## orthorhombic CuNi$_4$Co$_2$Fe in Pmm2, No. 25
PBE results
electronic DOS in a window of about ±0.2 eV centered on the Fermi energy: 0.912 states/eV per atom
degree of spin polarisation around E$_F$: -65.25 %
maximum spin magnetic moment on a single atom: 2.685 μB

## monoclinic Ga$_5$InN$_6$ in Cm, No. 8, (001) plane strained biaxially by +1%
PET-OMat-S (machine-learned potential) results
E(ε) − E(0): 2.245 meV per atom
mean in-plane stress (negative in compression): 2.892 GPa

## trigonal CSi$_3$ in P3m1, No. 156, (0001) plane strained biaxially by +1%
r²SCAN results
electronic DOS in a window of about ±0.2 eV centered on the Fermi energy: 0.136 states/eV per atom
E(ε) − E(0): 1.912 meV per atom
mean in-plane stress (negative in compression): 2.215 GPa

## rhombohedral GaIn$_2$Li$_4$As in R-3m, No. 166, ε_[11-20] = -0.8%, uniaxial
PBEsol results
volume: 17.2 Å³/atom

## tetragonal RuHfPb$_2$O$_6$ in P4mm, No. 99
MACE-MPA-0 (machine-learned potential) results
volume: 13.8 Å³/atom

## monoclinic GeSi$_2$C$_3$ in C2/m, No. 12
PBEsol results
a-axis length: 17.94 Å
b-axis length: 2.730 Å
lattice parameter c: 5.793 Å
density: 4.032 g/cc
average nearest-neighbour interatomic distance: 1.753 Å
angle between the a and c axes of the conventional cell: 106.9 degrees

## orthorhombic PbZrSr$_2$O$_6$ in Pmm2, No. 25
SCAN results
m$_e$*: 0.30 mₑ

## α-PbO2-type GeO$_2$
PBE+D3 results
remark: doubtful
directionally averaged hole effective mass (harmonic mean): 0.693 mₑ

## FeNbSe4 in P-6m2, +1.5% uniaxial strain along [11-20]
LDA results
magnetization M: 0.24 μ_B/atom

## MoCo2B4 in Immm, -3% uniaxial strain along [001]
LDA results
electronic DOS in a window of about ±0.2 eV centered on the Fermi energy: 0.267 states/eV per atom
E(ε) − E(0): 13.60 meV per atom
uniaxial stress (+ tensile, − compressive): -18.87 GPa

## triclinic Na$_4$TeO$_5$ in P-1, No. 2, (100) plane strained biaxially by -1.2%
PBE results
m$_e$*: 0.44 mₑ

## tetragonal V$_2$O$_5$ in I4/mmm, No. 139
PBEsol results
heat of formation: -2.17 eV per atom
lab value: V2O5 (Pmmn): formation enthalpy = -370.6 kcal/mol (298.15 K)

## monoclinic InNaPCl in P2/m, No. 10, pressure: 3 GPa
r²SCAN+D3(BJ) results
remark: doubtful
electronic DOS in a window of about ±0.4 eV centered on the Fermi energy: 0.176 states/eV per atom

## CuPt-ordered In$_{0.5}$Ga$_{0.5}$P in R3m, No. 160, (0001) plane strained biaxially by +1%
PBE results
out-of-plane strain ε$_⊥$ for the (0001) orientation: -0.479 %

## cubic Al in Im-3m, No. 229
PBEsol results
electronic DOS in a window of about ±0.2 eV centered on the Fermi energy: 0.426 states/eV per atom
average v$_F$: 15.82 10⁵ m/s

## orthorhombic SnPbO$_2$ in Cmc2$_1$, No. 36, pressure: 1.5 GPa
LDA results
remark: doubtful: the k-points may have missed a band edge, or a crossing of bands
m$_e$*: 0.26 mₑ